DFT results

monoclinic ordered Ta0.5Nb0.5C (C2/m), (010) surface plane, 4.7 Å thick film by r2SCAN => work function φ 4.01 eV